Computed values

W2CaSrO8 (space group C2/m, monoclinic) | PBE0 | net magnetic moment μ 0.0 μB/atom